Computed values

compound  space group  method  cell volume per atom [Å³/atom]
C8H6ClNO  P21/c, No. 14  r2SCAN+rVV10  10.4
Zr12AlSn3  P4/mmm, No. 123  r2SCAN  22.0
Mg3Sn2  R-3c, No. 167  r2SCAN  25.1
Mg2Ru2Ge  P4/mbm, No. 127  r2SCAN  16.6
C17H10BrNO4  P21, No. 4  r2SCAN+rVV10  10.8
Sc2V4Si3C3  C2/c, No. 15  r2SCAN  12.3
TiMo4Al  C2/m, No. 12  r2SCAN  15.6
Sc6Rh2Ga  Immm, No. 71  r2SCAN  20.4